DFT results

At the r2SCAN meta-GGA level, MnZr2Se4 [C2/m] shows a largest atomic moment of 4.16 μB, a magnetisation of 0.00 T, a size of the spin polarisation at Fermi level of 0.00 % and a lead of parallel spins over the best other order of -11 meV per magnetic atom.